First-principles data

A C atom (bonded to 2 O and C, and to O and La of the surface) of intact adsorbed acetic acid on hexagonal La2O3 with a bare (0001) surface (at a coverage of 0.83/nm²) was studied in PBEsol ΔSCF on r2SCAN+rVV10 geometries (remark: its lab check passed, but had no case like this; at best metastable, as a reacted form is lower; a little less sure, as it converged slowly), where its C 1s core ionization energy (relative to the vacuum level of the surface with no adsorbate, calibrated using one experimental peak) equals 293.12 eV.

Within HSE06 ΔSCF on r2SCAN+rVV10 geometries, a C atom (in a molecule with no bond to the surface; bonded to 3 H and Hf) of intact adsorbed Hf(MeCp)2Me(OMe) on trimethylsilylated α-cristobalite SiO2(101) (2.4 OSiMe3/nm², 2.4 OH/nm²) (at a coverage of 0.61/nm²) (remark: its lab check passed, but had no case like this; one of several forms of this termination) is found to have a C 1s core ionization energy (relative to the vacuum level of the surface with no adsorbate, calibrated using one experimental peak) of 287.52 eV.

A C atom (in C14H20HfO; bonded to H and 2 C, and to 2 Mo of the surface; one of 3 alike) of reacted Hf(MeCp)2Me(OMe) (rearranged) on clean Mo(110) surface (at a coverage of 0.65/nm²) was studied in RPBE ΔSCF on r2SCAN+rVV10 geometries (remark: its lab check passed, but had no case like this; other products may be lower), where its C 1s binding energy (referenced to the Fermi level, calibrated to one measured line) equals 284.16 eV.

Within PBEsol ΔSCF on r2SCAN+rVV10 geometries, a C atom (bonded to H and 2 C, and to Mg of the surface) of intact adsorbed hexafluoroacetylacetone (enol) on clean MgO(100) (at a coverage of 0.71/nm²) (remark: its lab check passed, but had no case like this; at best metastable, as a reacted form is lower; a bond of the surface opens) is found to have a C 1s core ionization energy (relative to the vacuum level of the surface with no adsorbate, calibrated using one experimental peak) of 288.68 eV.